HgInAsSe (R3m), O on As's site by r2SCAN+rVV10 with HSE06 band edges -> donor level (1+/0) above E_v 0.20 eV, donor level (1+/0) below E_c 0.00 eV
hexagonal Ba3(BO3)As (P6_3/mmc), N on the O site (NO), in the growth that favours it most by r2SCAN with HSE06 band edges (remark: further charges may be stable) -> formation energy in the 0 charge state with the Fermi level at the valence band maximum 1.34 eV, formation energy in the -1 charge state with the Fermi level at the valence band maximum 1.98 eV
Zn0.629Sn0.371Se (F-43m), random-alloy phase by r²SCAN (remark: The cell didn't keep the structure that is given, since its atoms moved up to 2.2 Å from their sites, so its values are those of a distorted form) -> mean bond length d_av(Zn–Se) 2.48 angstrom, mean bond length d_av(Sn–Se) 2.96 angstrom
strontianite (SrCO3) (Pnma), N on the O site (NO), site 4c at 0.1 0.25 0.59 by r2SCAN with HSE06 band edges (remark: further charges may be stable) -> emission bandwidth at room temperature for electron capture by a center of charge 0 0.84 eV
monoclinic Ga2(SO4)(TeO3)(OH)2 (P2_1/m) by r2SCAN+rVV10 -> exfoliation energy normalised by in-plane area 54.6 meV Å⁻², exfoliation energy 89 meV/atom, exfoliation energy E_exf with the layer frozen at its bulk geometry 73.0 meV Å⁻²
rhombohedral Cu3VTeS3 (R3m), (11-20) surface plane, Cu-terminated, with S beneath, from the bulk band edges by r²SCAN -> electron affinity (EA) 3.6 eV
anatase TiO2 (I4_1/amd), Mg-Mg pair (MgTi–MgTi) by r²SCAN (remark: the host may rearrange around Mg_Ti–Mg_Ti(-1)) -> metastable double acceptor level (1-/2-) above E_v 1.08 eV
wurtzite BN, O on the N site (ON) by HSE -> transition level (1+/1-) above E_v 5.20 eV, transition level (1+/1-) below E_c 1.33 eV
rutile GeO2 (P4_2/mnm), Ga on the Ge site (GaGe) by r2SCAN with HSE06 band edges (remark: further charges may be stable) -> acceptor level (0/1-) above E_v 0.67 eV, acceptor level (0/1-) below E_c 3.07 eV
tetragonal AgIn2SbTe2 (I-4m2), (001) surface plane, terminated by a half-occupied layer of Ag, with Te beneath, from the bulk band edges by HSE -> ionization potential (IP) 5.1 eV
monoclinic Ba2Cu2Cd2S5 (C2/m), antisite Cd on the Ba sublattice (CdBa) by r2SCAN with HSE06 band edges -> number of unpaired electrons (q = +1) 1, number of unpaired electrons (q = 0) 0.00, number of unpaired electrons (q = -1) 1, number of unpaired electrons (q = -2) 0.00
wurtzite AlN, Ga-N pair (Ga(Al)–N(i)) by HSE (remark: shallow levels aren't counted) -> highest stable charge state 3 e, lower limit of the stable charge-state range -3 e
triclinic MnPO3F·2H2O (P-1) by HSE -> calculated monolayer bandgap E_g 5.00 eV
rutile SnO2 (P4_2/mnm), Co hopping between interstitial positions, charge state +3 by HSE (remark: At the highest saddle the closed shell isn't the lowest electronic state; If the spin changes on the way, to 2 unpaired electrons, the barrier in r2SCAN could be as low as 1.11 eV; If the spin changes on the way, to 2 unpaired electrons, the barrier in HSE06 could be as low as 0.92 eV; If the spin changes on the way, to 4 unpaired electrons, the barrier in r2SCAN in the smaller cell could be as low as 1.18 eV) -> migration energy barrier along the [0 0 1] direction 2.21 eV
α-quartz SiO2, N-N pair (NO–NO) by HSE (remark: the host may rearrange around N_O–N_O(0); N_O–N_O(0) may not be converged) -> donor level (1+/0) above E_v 2.42 eV, donor level (1+/0) below E_c 5.37 eV, acceptor level (0/1-) above E_v 4.60 eV, acceptor level (0/1-) below E_c 3.18 eV
Ca5CuO6 (C2/m), (111) surface, ending in Ca2O2 over CaCuO2, from the bulk band edges by HSE -> electron affinity (EA) 1.5 eV